{"formula": "adsorbate-free Cu(111) surface", "case": "ordered monolayer of the carboxylic acid C12H25NO2 (R-COOH → RCOO* + ½ H2, R = 11-aminoundecyl), 4.55 molecules/nm², 1 per cell", "xc": "optB88-vdW on rev-vdW-DF2 geometries", "remark": "not checked against measurements; noisy by about 0.05 eV", "bare-surface work function Φ0 [eV]": 5.06}